First-principles data

## Ra2S4Si [#11]
r2SCAN results
E_f: -1.84 eV atom⁻¹

## ⅔ F + ⅓ CN on Si(111) at +2% strain
PBEsol results
ΔE_graft: -0.530 eV per site

## SnS grown in a hydrogen ambient (10^−4 bar, 700 °C, anion share 1) with Na at a doping level of 10^19.95 cm⁻³ and given a post-growth anneal at 350 °C
VASP (PBEsol) results
remark: hydrogen from H2 or its compound with the anion, whichever gives it the lower chemical potential; in holes, at the solubility limit
log10 doping limit (cm⁻³): 20.74

## Be4Se3Te [#160], (11-20) facet, against: water
band alignment (HSE06, as a correction to r2SCAN+rVV10) results
HSE06 driving force for photocatalytic H₂ evolution at pH 7: 1.31 eV
depth of the valence band edge below the water oxidation level at pH 7 with the HSE06 hybrid functional: 0.04 eV
lower of the HSE06 driving forces for hydrogen and oxygen evolution at pH 7: 0.04 eV